DFT results

compound & case & functional & mean chlorine-molybdenum bond length to the surface before the kick [Å] & pre-kick Bader charge of the kicked Cl [e] & mean Bader charge ⟨q_Mo⟩ of its bonding partners before the recoil [e] \\
\hline
initially clean Mo(100) surface with Cl at a coverage of 7.6 × 10¹⁴ cm⁻² & recoil ejection of Cl from the surface, Cl recoil perpendicular to and away from the surface, outermost site, 2 Cl–Mo surface bonds, cell area 0.79 nm², 0 K & DFT-r2SCAN & 2.46 & -0.53 & 0.39 \\